Simulation summary

CuPbMg<sub>2</sub>O<sub>4</sub> [Pmm2, orthorhombic] / rev-vdW-DF2 / net spin moment: 0.07 Bohr magnetons per atom
UNI, 2D form / hybrid DFT (HSE06) / net spin moment: 0.67 Bohr magnetons per atom
rock-salt CrC / DFT (r2SCAN) / net spin moment: 0.95 Bohr magnetons per atom
FePt<sub>2</sub>Ni [P4/mmm, tetragonal], +0.75% biaxial strain in the (001) plane / DFT-PBEsol / net spin moment: 1.18 Bohr magnetons per atom
MoCo<sub>2</sub>Pt [I4/mmm, tetragonal], at 5 GPa / DFT (LDA) / net spin moment: 0.00 Bohr magnetons per atom
Fe<sub>4</sub>Co<sub>2</sub>PdNi [P4mm, tetragonal] / DFT (LDA) / net spin moment: 1.90 Bohr magnetons per atom
Fe<sub>7</sub>Ir [I4/mmm, tetragonal] / DFT (r2SCAN) / net spin moment: 2.43 Bohr magnetons per atom
CaMnAu<sub>2</sub> [Fm-3m, cubic] / TM / net spin moment: 1.10 Bohr magnetons per atom
NbVI<sub>6</sub> [P-31m, trigonal], +1.5% uniaxial strain along [11-20], other dimensions held / DFT (LDA) / net spin moment: 0.37 Bohr magnetons per atom
Mn<sub>4</sub>NiIn<sub>5</sub> [P4/mmm, tetragonal] / DFT (LDA) / net spin moment: 1.28 Bohr magnetons per atom
SrMnAgP [P4/nmm, tetragonal] / DFT-PBEsol / net spin moment: 0.38 Bohr magnetons per atom
Ru<sub>2</sub>Ir<sub>9</sub>Co [P4/mmm, tetragonal] / optPBE-vdW (remark: doubtful) / net spin moment: 0.05 Bohr magnetons per atom
Fe3B [Pnma], +1.5% uniaxial strain along [001] / hybrid DFT (HSE06) / net spin moment: 2.01 Bohr magnetons per atom
MnFeCo<sub>3</sub>Ni<sub>3</sub> [Amm2, orthorhombic] / rMS-RPBEl / net spin moment: 1.59 Bohr magnetons per atom
Y<sub>2</sub>Co<sub>6</sub>Al<sub>3</sub>B [P-6m2, hexagonal], -3% uniaxial strain along [0001] / DFT (r2SCAN) (remark: doubtful) / net spin moment: 0.29 Bohr magnetons per atom
MoPt3 [Pm-3m], +1.5% biaxial strain in the (001) plane, other dimensions held / DFT (r2SCAN) / net spin moment: 0.53 Bohr magnetons per atom
rock-salt CoO, -1.6% biaxial strain in the (110) plane / DFT (LDA) (remark: not the ground state) / net spin moment: 1.20 Bohr magnetons per atom
CsIrF<sub>6</sub> [R-3m, rhombohedral], -0.75% uniaxial strain along [0001] / HSEsol / net spin moment: 0.25 Bohr magnetons per atom
CoNiIn<sub>6</sub> [P4/mmm, tetragonal] / hybrid DFT (HSE06) / net spin moment: 0.19 Bohr magnetons per atom
CoSnO<sub>3</sub> [R-3, rhombohedral], -2% uniaxial strain along [0001] / DFT (r2SCAN) / net spin moment: 0.60 Bohr magnetons per atom
W<sub>2</sub>FeB<sub>2</sub> [P4/mbm, tetragonal] / DFT-PBEsol / net spin moment: 0.33 Bohr magnetons per atom
MnPt<sub>2</sub>Pd<sub>8</sub> [C2/m, monoclinic], spins alternating (010) planes / DFT (r2SCAN) / net spin moment: 0.00 Bohr magnetons per atom
Pt2NiCo3 [C2/m] / hybrid DFT (HSE06) / net spin moment: 1.29 Bohr magnetons per atom
FeIr2Al3 [P4/mmm] / MS0 / net spin moment: 0.00 Bohr magnetons per atom
μ-Mo<sub>6</sub>Co<sub>7</sub>, +2.4% uniaxial strain along [0001], other dimensions held / DFT (r2SCAN) / net spin moment: 0.94 Bohr magnetons per atom
Pb2MnWO6 [P21/c] / DFT (r2SCAN) (remark: not the ground state) / net spin moment: 0.50 Bohr magnetons per atom
Co<sub>2</sub>Pt [Cmcm, orthorhombic] / DFT (LDA) / net spin moment: 1.26 Bohr magnetons per atom
RuNi2Ga [P4/mmm] / DFT (r2SCAN) (remark: doubtful) / net spin moment: 0.54 Bohr magnetons per atom
MnS<sub>2</sub> [P-3m1, trigonal], +2.4% biaxial strain in the (0001) plane / DFT (LDA) / net spin moment: 0.83 Bohr magnetons per atom
Zr2IrCo [R-3m], on the lattice of Ti2IrCo / DFT-PBEsol / net spin moment: 0.00 Bohr magnetons per atom
NaFeH<sub>3</sub> [P6<sub>3</sub>/mmc, hexagonal], spins 90° spiral / DFT (r2SCAN) / net spin moment: 0.00 Bohr magnetons per atom
Nb3VO6 [P6322] / DFT-PBEsol / net spin moment: 0.20 Bohr magnetons per atom